Relaxed structures from a DFT study of Y on Hf's site next to Y on Hf's site in HfO2 (Pca21)

They can include metastable forms, forms that only their symmetry keeps from distorting, and reference structures, such as a clean host or a free molecule. Many lattices were held, and may come from another functional. Learned potentials proposed many of the starting structures, and made any amorphous part.

A supercell with the defect (46 Hf, 96 O and 2 Y atoms, charge -1, net moment 1 μB), relaxed in HSE06:
144
Lattice="-5.2461 -10.0602 5.0588 -5.2461 5.0301 -10.1176 5.2461 -5.0301 -10.1176" pbc="T T T"
Hf -0.17 -1.166 -17.68
O -1.401 -4.838 -16.431
O -1.381 0.212 -16.429
O -0.704 -2.159 -15.877
O -3.303 -2.895 -15.844
Hf -2.449 -6.197 -15.169
Hf 0.176 -3.86 -15.184
Hf -2.458 -1.167 -15.17
O -3.841 -5.235 -13.905
O -1.214 -4.836 -13.917
O -3.789 -0.2 -13.852
O -1.197 0.178 -13.896
O -1.942 -7.182 -13.354
O -4.538 -2.884 -13.359
O 0.705 -2.86 -13.375
O -4.543 -7.898 -13.344
O -1.911 -2.17 -13.338
Hf -0.174 -6.199 -12.653
Hf 2.432 -3.836 -12.658
Hf -2.787 -8.886 -12.637
Hf -5.417 -6.204 -12.639
Hf -2.795 -3.862 -12.647
Hf -0.157 -1.189 -12.637
Hf -2.733 1.07 -12.582
O -4.019 -10.246 -11.376
O -1.404 -9.86 -11.384
O -4.024 -5.227 -11.385
O 1.226 -5.221 -11.401
O -1.405 -4.836 -11.386
O 3.842 -4.817 -11.384
O -4.002 -0.205 -11.368
O -1.368 0.16 -11.36
O -3.331 -7.896 -10.82
O -5.933 -7.174 -10.8
O -0.711 -7.202 -10.843
O -3.333 -2.877 -10.834
O 1.915 -2.86 -10.841
O -5.96 -2.221 -10.822
O -0.7 -2.181 -10.833
O -3.305 2.126 -10.76
Hf -2.446 -11.223 -10.114
Hf -5.073 -8.881 -10.113
Hf 0.179 -8.887 -10.093
Hf -2.441 -6.206 -10.12
Hf 2.797 -6.202 -10.086
Hf -5.075 -3.88 -10.11
Hf 0.174 -3.873 -10.118
Hf -2.452 -1.2 -10.102
Hf -5.077 1.164 -10.106
O -3.839 -10.236 -8.851
O -3.843 -5.234 -8.857
O 1.395 -5.22 -8.876
O -1.217 -4.849 -8.864
O 4.038 -4.849 -8.85
O -3.851 -0.198 -8.852
O -1.231 0.193 -8.868
O -1.221 -9.868 -8.849
O -6.476 -4.868 -8.848
O -6.469 0.194 -8.816
O -1.937 -12.193 -8.281
O -4.595 -7.89 -8.28
O -7.291 -7.236 -8.318
O -1.935 -7.215 -8.323
O 3.327 -7.187 -8.279
O -4.555 -2.872 -8.31
O 0.706 -2.864 -8.323
O -7.169 -2.175 -8.296
O -1.93 -2.18 -8.338
O -4.558 2.177 -8.294
O 0.679 -7.921 -8.233
Hf -0.174 -11.225 -7.585
Hf -2.801 -8.889 -7.579
Hf 2.447 -8.884 -7.569
Hf -5.42 -6.18 -7.562
Hf -0.184 -6.218 -7.569
Hf -2.807 -3.867 -7.592
Hf 2.448 -3.866 -7.588
Hf -8.048 -3.849 -7.576
Hf -5.422 -1.178 -7.58
Hf -0.179 -1.164 -7.616
Hf -2.805 1.19 -7.602
O 1.291 -5.309 -6.373
O -1.484 -4.921 -6.371
O -4.025 -10.252 -6.323
O 1.218 -10.259 -6.313
O -1.411 -9.872 -6.326
O -9.273 -5.205 -6.297
O -4.068 -5.204 -6.35
O -6.673 -4.855 -6.325
O -4.03 -0.178 -6.339
O -1.404 0.27 -6.349
O 1.974 -2.81 -5.866
O -0.755 -2.061 -5.903
O -0.696 -12.225 -5.771
O -3.336 -7.894 -5.774
O -5.968 -7.213 -5.79
O -0.704 -7.222 -5.771
O -8.572 -2.86 -5.763
O -3.325 -2.858 -5.787
O -5.967 -2.173 -5.791
O -3.335 2.183 -5.78
Hf -2.441 -11.24 -5.057
Hf 0.176 -8.892 -5.051
Y 0.127 -3.846 -5.093
Hf -2.42 -1.144 -5.104
Hf 0.181 -13.897 -5.027
Hf -5.062 -8.884 -5.044
Hf -7.706 -6.211 -5.04
Hf -2.457 -6.214 -5.021
Hf -5.075 -3.849 -5.044
O -3.827 -10.247 -3.809
O -1.209 -9.888 -3.797
O -3.926 -5.296 -3.84
O -9.09 -5.22 -3.781
O -1.198 -4.979 -3.773
O -6.489 -4.82 -3.793
O -3.83 -0.178 -3.807
O -1.247 0.293 -3.81
O -1.7 -2.131 -3.405
O -1.897 -12.245 -3.266
O -4.576 -2.8 -3.313
O -4.562 -7.915 -3.219
O -1.92 -7.25 -3.237
O -7.162 -7.18 -3.232
O 0.893 -2.714 -3.147
Hf -2.801 -8.899 -2.522
Hf -5.406 -6.178 -2.527
Hf -0.167 -6.235 -2.504
Y -2.742 -3.835 -2.509
Hf -0.216 -1.023 -2.517
O -4.034 -10.237 -1.277
O -1.407 -9.881 -1.274
O -4.049 -5.256 -1.211
O -1.315 -4.907 -1.184
O -0.726 -2.191 -0.781
O -3.322 -7.897 -0.704
O -5.953 -7.17 -0.689
O -3.363 -2.834 -0.56
Hf -2.475 -11.223 -0.034
Hf -5.075 -8.855 -0.023
Hf -2.447 -6.201 0.016
O -3.868 -10.235 1.259
O -3.837 -5.226 1.291
O -4.547 -7.889 1.829
